Computed values

compound; space group; system; expt.; theory; remark; electron affinity [eV]
rhombohedral NaBiTe₂; R3m, No. 160; (112̄0) surface, 7.9 Å thin film; -; r2SCAN; -; 3.91
Sb₂Se₃; -; 2D sheet; -; PBEsol; -; 4.76
BaSeO3; P21/m; (100) surface, 8.9 Å film; -; PBE; -; 0.95
In₃Sb₃SeS₂Te₆; -; 2D sheet; -; PBEsol+D3; doubtful; 4.99
CdZrCSe; P3m1; (11-20) surface, 4.0 Å film; -; PBE0@PBE; -; 2.09
rhombohedral GeBiSbTe₄; R3m, No. 160; 2D sheet, 1-layer; -; rVV10; doubtful; 4.44
BaSnF4; P4/nmm; sheet, 2 layers; -; PBE+D3(BJ); -; 2.16
BaS2; Cmcm; (001) surface, 6.0 Å film; -; PBE+D3(BJ); -; 2.60
CuPt-ordered GaAlAs₂; R3m, No. 160; (112̄0) surface, 4.1 Å thin film; -; PBE+D3(BJ); -; 3.68
orthorhombic HgSO₄; Pmn2₁, No. 31; 2D sheet, 2-layer stack; -; LDA; -; 5.76
trigonal InAl₂N₂P; P3m1, No. 156; (112̄0) surface, 6.9 Å thin film; -; PBEsol; -; 4.50
Ge2N2O; Cmc21; (010) surface, 11.7 Å film; -; PBE+D3(BJ); -; 4.88
orthorhombic SrI₂; Pnma, No. 62; (100) surface, 18.9 Å thin film; -; PBE+D4; -; 2.40
orthorhombic BaScO₂I; Cmcm, No. 63; (100) surface, 6.0 Å thin film; -; HSEsol; -; 3.64
Sb2SSeTe; R3m; sheet, 2 layers; -; LDA; doubtful; 5.60
K2Pb2PSb; P3m1; (11-20) surface, 4.4 Å film; -; HSE06@PBE; -; 2.61
α-cristobalite SiO₂; P4₃2₁2, No. 96; (001) surface, 8.8 Å thin film; SiO2 (phase not stated): electron affinity 0.9 eV; HSE06@PBE; -; 4.02
Mg3ZnO4; P4/mmm; (110) surface, 6.3 Å film; -; HSEsol; -; 1.85
CuPt-ordered InGaAs₂; R3m, No. 160; (112̄0) surface, 4.2 Å thin film; -; PBEsol; -; 3.65
monoclinic SnGeS₂; Cm, No. 8; (010) surface, 3.9 Å thin film; -; r2SCAN; -; 3.71
monoclinic Al₃PAs₂; Cc, No. 9; (010) surface, 6.0 Å thin film; -; PBE; -; 5.26
trigonal LuYO₃; P3m1, No. 156; (112̄0) surface, 3.6 Å thin film; -; BLYP; -; 1.83
orthorhombic NaTaO₃; Pnma, No. 62; (001) surface, 5.5 Å thin film; -; HSE06; -; 2.19
CsRbAu₂Se₂; -; thin film exposing the (010) face, thickness ≈ 11 Å, indices referred to the ordered cell, Ag substituted for the outermost Rb; -; PBE; -; 3.55
monoclinic BaAu₂PbO₄; C2/m, No. 12; (010) surface, 7.6 Å thin film; -; revPBE; -; 4.16
MoSeTe; P63mc; sheet, 2 layers; -; HSE06@PBE; doubtful; 4.38
tetragonal LaBiAl₂O₆; I4̄2m, No. 121; (100) surface, 10.7 Å thin film; -; HSE06@PBE; -; 3.17
rhombohedral Al₂CTe; R3m, No. 160; (112̄0) surface, 7.3 Å thin film; -; WC; -; 3.78
As2Se3; C2/m; sheet, 2 layers; -; PBE+D3(BJ); -; 4.41
zinc-blende AlAs; F-43m; (110) surface, 10.1 Å film; AlAs (zincblende, F-43m): electron affinity 3.5 eV (298 K); r²SCAN+rVV10; -; 4.53
trigonal MgGeN₂; P3m1, No. 156; (112̄0) surface, 8.0 Å thin film; -; PBE+D3; -; 3.94
Ga₈TeSe₃S₄; -; 2D sheet; -; PBEsol; doubtful; 3.92